Calculated properties

monoclinic HfO2, Te dopant on an O site (Te_O), at the O site with 4 Hf neighbors (average distance 2.20 Å), spin moment 1 μB in the +5 charge state and 0 μB in the +4 charge state, with the +5 charge state in a metastable structure
functional: HISS
remark: it has rearranged away from the named sites; one charge is never the lowest (negative U); an unsure charge correction; the host also self-traps holes; such barriers missed their lab check, and real ones can be far lower
Eb,p (classical, CC diagram, q = +4 before capture): 0.00 eV
ΔEb for h⁺ capture (Marcus), initial charge state +4: 0.00 eV